Calculated properties

Crystal	Case	Theory	Remark	log10 of the forward rate constant in s⁻¹ at 200 °C	log10 of the forward rate constant in s⁻¹ at 300 °C	log10 of the forward rate constant in s⁻¹ at 400 °C	log10 of the reverse rate coefficient in s⁻¹ per surface site at 300 °C, for unit coverages of the reacting species
HCOOH* dissociation into HCO* and OH* on Ru(0001) with 9.8 preadsorbed CO per nm²	lateral cell area: 1.02 nm²	harmonic transition-state theory on rev-vdW-DF2	this method missed its lab check on clean surfaces' barriers; the barrier may be too high, as the path starts above the reactants' lowest state	1.2	3.0	4.4	2.9